| Formula | Space group | Method | Undoped conductivity σ divided by scattering time τ at 600 K [×10¹⁸ per Ω m s] | Undoped conductivity σ divided by scattering time τ at 900 K [×10¹⁸ per Ω m s] |
|---|---|---|---|---|
| InAsSe3 | C2/m | HSE06 + spin-orbit coupling | 0.0031 | 0.080 |